With HSE06-D3(BJ)//r²SCAN+rVV10, we obtain for a full inhibitor layer of hexafluoroacetylacetone (enol) (bound by Hhfac + OH* → C5HO2F6* + H2O) on amorphous Al2O3 with 7.2 OH/nm² (2.7 molecules per nm² in a 1.11 nm² surface cell) (remark: r2SCAN+rVV10 missed its lab check on layers' densities and losses; one patch of a glass that a learned potential made; the slab has a lower form) a mean reaction energy per molecule of -0.45 eV and a reaction energy of putting back the most weakly held molecule of 0.47 eV.